DFT results

| compound | functional | valence band offset E_v(MgAl2O4) − E_v(Si) [eV] | conduction band offset E_c(MgAl2O4) − E_c(Si) [eV] |
|---|---|---|---|
| cubic MgAl2O4(110)/cubic Si(110) heterojunction | r2SCAN+rVV10 with HSE06 band edges | -4.33 | 1.83 |